DFT results

[DFT-PBE] Ba2YCu3O8 [P4/mmm, #123], (001) plane strained biaxially by -3%: calculated bandgap = 0.00 eV
[DFT (LDA)] Cs2Zn3N2Se [P6/mmm, #191]: calculated bandgap = 0.60 eV